(1 1 1)-oriented Rh₂Si surface in Pnma, outer planes as cut: Si/Rh/Rh/Rh at depths of 0.0/0.6/0.8/1.0 Å, axes: 5.5 × 3.9 × 7.4 Å by optB88-vdW//rev-vdW-DF2 (remark: not checked against measurements) → γ_surf (at mid-range chemical potentials) 2.51 J/m^2
antipolar orthorhombic (Pbca) ZrO2 with Nb on 3.12% of the cation sites and N on 1.56% of the anion sites, stress-free, one quasi-random Zr31NbO63N cell by DFT-r2SCAN (remark: not checked against measurements) → relative energy with respect to the ferroelectric Pca2_1 phase -7.3 meV per formula unit
free-standing Al₂O₃(001) (θ parent phase, C2/m, thickness of 4 cation layers), clean slab, indexed to a 11.8 × 2.9 × 5.6 Å bulk cell by r2SCAN+rVV10 (remark: not checked against measurements; it may have no barrier to the lower form; only metastable) → γ_surf (mean of both faces) 2.74 J/m^2, energy relative to the bulk α (corundum, R-3c) phase 806.6 meV per cation, energy relative to the most stable structure found for this film 230 meV per cation, size of the vacuum-level shift from one face to the other 0.00 eV
ytterbium-doped ZrO₂ in the polar Pca2_1 phase, Yb on 18.8% of cation sites with compensating V_O on 4.69% of O sites, mechanically free, single Zr₂₆Yb₆O₆₁ SQS, monodomain, long axis as 1, polarization as 3, sign of P taken from the fluorite reference by DFT-r2SCAN (remark: not checked against measurements; the polar phase is strongly distorted) → d31 2.5 pm/V, d32 -3.3 pm/V, d15 2.8 pm/V, d24 8.9 pm/V
w-AlN:Sc with Sc at 8.33% of cation sites, stress-free, one Al₄₄Sc₄N₄₈ SQS, homogeneous ferroelectric reversal along the path through the layered-hexagonal nonpolar reference by DFT-PBEsol (remark: not checked against measurements) → polarization switching barrier 150.4 meV per formula unit, energy difference between the reversed and initial states at fixed dopant positions 0.0 meV per formula unit
Σ5 (001) twist grain boundary in C11b MoSi2 by DFT-PBEsol (remark: not checked against measurements) → work of separation 2.91 J/m^2
amorphous In-Zn oxide (In:Zn = 5:1), O atom (bonded to 3 In; 3.63 Å from the defect) at an O vacancy (charge 0; the missing O was bonded to 3 In and 1 Zn; nearest metals In at 1.8 Å, Zn at 2.4 Å, In at 2.6 Å, In at 2.7 Å and In at 3.0 Å) by DFT-r2SCAN (remark: not checked against measurements; a learned potential made the glass; it may ionize in a larger cell; with the core hole its sign may differ) → initial-state contribution to the O 1s binding energy shift from the average over O atoms in the defect-free film -0.43 eV, ΔEB(O 1s, initial state) with respect to the same site in the defect-free cell 0.08 eV
the reaction TaCl5* + SiI3* → TaCl4* + SiClI3* on Si-terminated TaSi2(10-12) by harmonic transition-state theory on RPBE//rev-vdW-DF2 (remark: further bonds break past the saddle) → log10 of the forward rate coefficient in s⁻¹ per surface site at 200 °C, for unit coverages of the reactants -0.6, log10 of the forward rate coefficient in s⁻¹ per surface site at 300 °C, for unit coverages of the reactants 1.7, log10 of the forward rate coefficient in s⁻¹ per surface site at 400 °C, for unit coverages of the reactants 3.3, base-10 logarithm of the per-site reverse rate constant in s⁻¹ at 300 °C and unit coverages 6.6
ordered In₀.₁₂₅Al₀.₈₇₅N in Cm, Be_{Al} center, chemically ordered alloy, 4b site, 4 N neighbors, mean bond length 1.89 Å by DFT-HSE06 (remark: the host's gap may be too narrow; not checked against measurements) → charge-state transition level (-/0) referenced to the VBM 1.00 eV, charge-state transition level (-/0) under the CBM 3.55 eV
electron ionization of gaseous Co(CO)(NO)(N₂) with neutral loss of Co(CO)(N₂) to leave NO⁺ and 2 free electrons by B2GP-PLYP-D3(BJ)//ωB97X-D3(BJ) (remark: not checked against measurements; the double hybrid and the other functionals disagree; spin-contaminated) → thermodynamic threshold energy at 0 K 9.95 eV
adsorbed CO on a bare α-MoO₃ (010) surface, not dissociated, surface concentration 0.77E14 cm-2 by rev-vdW-DF2//r2SCAN+rVV10 (remark: electrons probably enter the slab's conduction band, so it's sensitive to the cell and method; at best metastable, as a reacted form is lower in r2SCAN+rVV10; a bond of the surface opens) → adsorption energy, negative when adsorption is favourable -0.23 eV
otherwise H-saturated Si(110) surface, band of the Si-H stretch of SiH bonded to Ge and two Si (one mode per cell) at the reacting site after the step SiH4(g) → SiH3* + H* (at two bonded surface atoms (bare Ge and bare Ge)), cell area 1.3 nm² by r2SCAN+rVV10 (remark: the product may have lower forms) → average bond length for the stretching mode 1.494 angstrom, axial component of the bond's Cartesian interatomic force constant 15.9 eV/Å²
CH₂CC* → CHCC* + H* on Cu(111) by RPBE//rev-vdW-DF2 (remark: not checked against measurements) → reaction energy E_rxn, non-interacting separate adsorbates 0.87 eV
wurtzite GaN co-doped with Ca (25% of cation sites) and Hf (25% of cation sites), stress-free, one Ga₂₄Ca₁₂Hf₁₂N₄₈ SQS, homogeneous ferroelectric reversal along the path through the layered-hexagonal nonpolar reference by r2SCAN+rVV10 → mean anion–cation relative displacement 1.083 angstrom, path-averaged dynamical charge of the anion -3.10 e
Al(CH₃)₃ adsorbed on (110)-oriented, Al/Ni-terminated NiAl after prior adsorption of 4.3 CO per nm², surface cell area 0.94 nm² by rev-vdW-DF2 → q_Bader(ads) -0.07 e, adsorbate-induced work function change -0.16 eV, highest harmonic wavenumber of the adsorbate 3008 cm⁻¹
an isolated pair of neutral P and Cl atoms, lowest electronic state found, head-on collision, by centre-of-mass energy by scalar-relativistic ωB97M-V (remark: not checked against measurements) → r_min at 1000 eV 0.4284 angstrom, r_min at 3000 eV 0.2633 angstrom
amorphous InGaZnO4 of low density (4.75 g/cm³), Ga atom (bonded to 4 O; 3.67 Å from the defect) at an O vacancy (charge 0; the missing O was bonded to 3 In and 1 Ga; nearest metals In at 2.0 Å, Ga at 2.0 Å, In at 2.2 Å, In at 2.5 Å and Zn at 3.5 Å) by HSE06 on r2SCAN geometries (remark: such values missed their lab check; a learned potential made the glass; the sign means little, as η is near 1) → nuclear quadrupole coupling constant C_Q of ⁷¹Ga 24.2 MHz
the reaction CNH* → NH* + C* on Ru/Si-terminated CsCl-type RuSi(110) by harmonic transition-state theory on RPBE//rev-vdW-DF2 → log₁₀ of the forward rate constant kf (s⁻¹) at 200 °C -13.8, log₁₀ of the forward rate constant kf (s⁻¹) at 300 °C -9.5, log₁₀ of the forward rate constant kf (s⁻¹) at 400 °C -6.5, base-10 logarithm of the per-site reverse rate constant in s⁻¹ at 300 °C and unit coverages 0.1
bare TiN(100), reaction thiophene → C4H3S* + H* (by C-H scission, with the H going to the surface's N), 1.16 nm² cell by RPBE//r2SCAN+rVV10 (remark: not checked against measurements; its electronic state is in doubt) → ΔE, separated reactants → adsorbed products 1.13 eV
the gas-phase dissociation GaCl(OMe)⁺ → Ga(OMe)⁺ + Cl by ωB97M-V//ωB97X-D3(BJ) (remark: not checked against measurements) → dissociation energy at 0 K 3.21 eV
a-Si₃N₄ with 4.3 NH₂/nm² and 4.3 NH/nm², tricarbonyl(trimethylenemethane)ruthenium adsorbed on a full inhibitor layer of methanesulfonic acid (bound by MeSO3H + NH2* → CH3SO3* + NH3; 3.4 per nm²), 1.16 nm² surface unit cell, gas-phase pressure of 10 Pa by transition-state theory on HSE06-D3(BJ)//r2SCAN+rVV10 (remark: not checked against measurements; one patch of a glass that a learned potential made; the slab has a lower form; with estimated vibrations) → log10 of the equilibrium fractional coverage by the intact molecule at 250 °C, ignoring reactions -7.9
gas-phase reaction SiMe3(NMe2) + H2O → SiMe3(OH) + HNMe2 by transition-state theory on ωB97M-V//PBE0-D3(BJ) (remark: not checked against measurements; the barrier from the reactants' complex may be much higher) → log10 of the effective first-order rate constant in s⁻¹ for 100 Pa of coreactant at 200 °C -7.2, log10 of the effective first-order rate constant in s⁻¹ for 100 Pa of coreactant at 300 °C -5.6, log10 of the effective first-order rate constant in s⁻¹ for 100 Pa of coreactant at 400 °C -4.5
magnesium-doped ZrO₂ in the polar Pca2_1 phase, Mg on 3.12% of cation sites with compensating V_O on 1.56% of O sites, (111) layer under equibiaxial strain of +3%, one Zr₃₁MgO₆₃ special quasi-random cell, domain-wall-free switching through Pbcm with oxygen displaced across the cation layers by DFT-PBEsol (remark: not checked against measurements; the polar phase is strongly distorted) → polarization switching barrier 149.9 meV per formula unit, energy difference between the reversed and initial states at fixed dopant positions -2.8 meV per formula unit, spontaneous polarization Ps (half the switched charge along c) 77.8 μC/cm2
H-containing amorphous SiBCN (8 at.% H, simulated as Si₂₈B₂₄N₅₄C₈H₁₀), one CO2 molecule, energetically preferred site in one glass model, centered 2.78 Å from the nearest atom of the unperturbed network, closest approach O–H at 2.41 Å by PBE0-D3(BJ) on r2SCAN+rVV10 geometries (remark: not checked against measurements; the glass is a bond-switching model; for the intact gas, which may also react with the glass) → solution energy (relative to the free gas, negative if bound) -0.51 eV